Q: What does r2SCAN+rVV10 give for the reaction In-O-H* + ZrCl4 → In-O-ZrCl3* + HCl (next cycle's ligand exchange; following O-H* + InMe3 → O-InMe2* + CH4 and then O-InMe2* + H2O → O-InMe(OH)* + CH4 and then O-InMe(OH)* + H2O → O-In(OH)2* + CH4; the grafted In is bonded to one O and one OH of the surface) on (101)-oriented alpha-cristobalite SiO2 with a silanol number of 4.9 OH/nm2 (all single silanols) (lateral cell size 1.63 nm²) (remark: the starting surface has a lower form; charges from the smooth valence density)?
A: The QTAIM charge on the reacting O atom at the transition state is -1.21 e, the QTAIM charge on the reacting H atom at the transition state is 0.38 e, the QTAIM charge on the reacting Zr atom at the transition state is 2.49 e and the QTAIM charge on the reacting Cl atom at the transition state is -0.36 e.